Simulation summary

Within DFT-HSE06, W6IrRh [Pm-3, #200] is found to have a calculated bandgap of 0.00 eV. Hf2ZrVMn2Si4 [Cm, #8] was studied in MGGAC, where its calculated bandgap equals 0.00 eV. Within PET-MAD-S 1.6 (machine-learned potential), MgSiCl6 [R-3] is found to have a VRH shear modulus G of 26.77 GPa, an E_VRH of 64.38 GPa, an elastic stiffness constant C11 of 64.00 GPa, an elastic stiffness constant C12 of 11.09 GPa, an elastic stiffness constant C13 of 23.54 GPa and an elastic stiffness constant C33 of 88.71 GPa. Co2Cu3Au3 [P2/m] was studied in MACE-MPA-0 (machine-learned potential), where its VRH shear modulus G equals 38.23 GPa, its E_VRH equals 105.2 GPa, its Poisson's ratio from the Hill-averaged bulk and shear moduli equals 0.376, its speed of sound (longitudinal, polycrystalline) equals 3.838 km s⁻¹, its S-wave velocity of the polycrystalline material equals 1.711 km s⁻¹ and its elastic Debye temperature θD equals 236.8 K. Within DFT-r2SCAN, WTe2F [R-3m, #166] is found to have a density of states within about 0.2 eV of the Fermi energy of 0.498 states/eV per atom and an average electron speed at the Fermi level of 4.452 10⁵ m/s. Within DFT-PBEsol, Hf2Mn [C2/m, #12] is found to have a density of states within about 0.2 eV of the Fermi energy of 1.233 states/eV per atom, a VRH shear modulus G of 38.24 GPa, an E_VRH of 104.8 GPa, a Poisson's ratio from the Hill-averaged bulk and shear moduli of 0.370, a speed of sound (longitudinal, polycrystalline) of 3.777 km s⁻¹ and a S-wave velocity of the polycrystalline material of 1.718 km s⁻¹. Within PET-OMat-S (machine-learned potential), ruthenium monoboride [P-6m2, #187] is found to have a volume per atom of 10.1 Å³/atom. V4MnMo3 [Im-3m] was studied in DFT-r2SCAN, where its density of states within about 0.4 eV of the Fermi energy equals 0.683 states/eV per atom. C4H6O2Te2 [P-1] was studied in TASK, where its calculated minimum vertical band gap equals 1.751 eV. B4P2AsSb [P3m1] was studied in DFT-PBEsol, where its volume per atom equals 13.6 Å³/atom. Within DFT-HSE06, Pb4SiGe3 [R3m, #160] is found to have a density of states within about 0.2 eV of the Fermi energy of 0.284 states/eV per atom. Within DFT (LDA), Sr4ZnCdPb4O2S12 [P-4] (remark: doubtful) is found to have a hole effective mass (harmonic mean over directions) of 1.365 mₑ. Within DFT-r2SCAN, Pt5Cu [P4/mmm, #123] is found to have a density of states within about 0.2 eV of the Fermi energy of 1.393 states/eV per atom, a VRH shear modulus G of 60.22 GPa, an E_VRH of 167.3 GPa, an elastic stiffness constant C11 of 374.3 GPa, an elastic stiffness constant C12 of 181.2 GPa and an elastic stiffness constant C13 of 216.2 GPa. BeCdZnSe3 [Imm2] (-1.2% uniaxial strain along [010]) was studied in MACE-MPA-0 (machine-learned potential), where its volume per atom equals 23.2 Å³/atom. Within PBEsol+DMFT, Fe7Co2 [P-3m1, #164] (biaxial ε∥ = +1.5%, (0001) plane) is found to have a calculated bandgap of 0.00 eV. Cd4ZnHgSe6 [P1, #1] was studied in DFT-HSE06, where its calculated bandgap equals 1.29 eV. Within DFT-r2SCAN, Li4IrO4 [I4/m, #87] (remark: not the ground state) is found to have a VRH shear modulus G of 27.85 GPa, an E_VRH of 73.26 GPa, an elastic stiffness constant C11 of 83.42 GPa, an elastic stiffness constant C12 of 43.79 GPa, an elastic stiffness constant C13 of 64.02 GPa and an elastic stiffness constant C33 of 108.0 GPa. AlBNP [P3m1, #156] was studied in rVV10, where its volume per atom equals 11.1 Å³/atom. Within DFT-PBEsol, MoCr2Ge [Ama2, #40] (biaxial ε∥ = -2%, (010) plane) is found to have a volume per atom of 12.5 Å³/atom. Sc2InAlN4 [P4mm, #99] was studied in DFT-PBEsol, where its lowest ω_opt(Γ) (< 0 if imaginary) equals -102.2 cm⁻¹. UCu2P2O10 [C2/m] (+2% biaxial strain in the (010) plane) was studied in DFT-HSE06, where its calculated bandgap equals 3.81 eV. Cd3Zn3S2Te4 [Pm, #6] was studied in DFT-PBEsol, where its volume per atom equals 27.8 Å³/atom. La2CrAlO6 [P4/mmm, #123] was studied in mTASK (remark: not the ground state), where its calculated bandgap equals 1.72 eV. Lu4Sc2RhO12 [P1, #1] was studied in r²SCAN+rVV10 (remark: doubtful), where its hole effective mass (harmonic mean over directions) equals 2.248 mₑ.